First-principles data

orthorhombic barium lead oxide | AFQMC on cohesion (against r2SCAN) | AFQMC correction to the cohesive energy: 0.11 eV/atom
CoInTeO5 in No. 14 | r2SCAN+U+rVV10 | formation energy: -1.37 eV/atom